Computed values

At the r²SCAN+rVV10 with HSE06 band edges level, Ag₂ZnSnS₄(001) on a BP(110) substrate shows a VBM of Ag₂ZnSnS₄ relative to BP of 0.48 eV and a CBM of Ag₂ZnSnS₄ relative to BP of -0.14 eV.

According to HSE06, CuGaSe₂(110) on a CuInS₂(110) substrate has a VBM of CuGaSe₂ relative to CuInS₂ of 0.24 eV.

At the r²SCAN+rVV10 with HSE06 band edges level, ZnSnSb₂(100) on a cubic CdSe(100) substrate, fit 3 (remark: not checked against measurements) shows a VBM of ZnSnSb₂ relative to CdSe of 1.72 eV and a CBM of ZnSnSb₂ relative to CdSe of 0.69 eV.

According to r²SCAN+rVV10 with HSE06 band edges, P212121 BaSiO3(001) on Pc Ag2ZnSiO4(010) has a VBM of BaSiO₃ relative to Ag₂ZnSiO₄ of -0.96 eV and a CBM of BaSiO₃ relative to Ag₂ZnSiO₄ of 3.32 eV.

According to r²SCAN+rVV10, MgSiAs₂(001) on a CdGeAs₂(100) substrate, fit 3 (remark: not checked against measurements) has a VBM of MgSiAs₂ relative to CdGeAs₂ of -0.35 eV and a CBM of MgSiAs₂ relative to CdGeAs₂ of 0.97 eV.

According to r²SCAN+rVV10 with HSE06 band edges, Al₄C₃(0001) on a hexagonal GaN(112̄0) substrate has a VBM of Al₄C₃ relative to GaN of 1.24 eV and a CBM of Al₄C₃ relative to GaN of 0.19 eV.

According to r²SCAN+rVV10 with HSE06 band edges, LaCuOS(001) on a Ca₄P₂O(001) substrate has a VBM of LaCuOS relative to Ca₄P₂O of -0.61 eV and a CBM of LaCuOS relative to Ca₄P₂O of 0.21 eV.

According to r²SCAN+rVV10 with HSE06 band edges, TeO₃(101̄1) on a ZnWO₄(010) substrate has a VBM of TeO₃ relative to ZnWO₄ of -0.93 eV and a CBM of TeO₃ relative to ZnWO₄ of -2.13 eV.

According to r²SCAN+rVV10 with HSE06 band edges, LaYO₃(100) on a Cu₃TaTe₄(110) substrate has a VBM of LaYO₃ relative to Cu₃TaTe₄ of -2.02 eV and a CBM of LaYO₃ relative to Cu₃TaTe₄ of 2.70 eV.

At the r²SCAN+rVV10 with HSE06 band edges level, PbF₄(001) on a LiO(101̄2) substrate shows a VBM of PbF₄ relative to LiO of -2.75 eV and a CBM of PbF₄ relative to LiO of -3.36 eV.

At the r²SCAN+rVV10 with HSE06 band edges level, Pb₂ZrTiO₆(110) [perovskite (100)] on a ZnGa₂O₄(100) substrate shows a VBM of Pb₂ZrTiO₆ relative to ZnGa₂O₄ of 1.98 eV.

At the r²SCAN+rVV10 with HSE06 band edges level, Sc₂O₂S(0001) on a cubic GeTe(100) substrate shows a VBM of Sc₂O₂S relative to GeTe of -1.59 eV and a CBM of Sc₂O₂S relative to GeTe of 1.38 eV.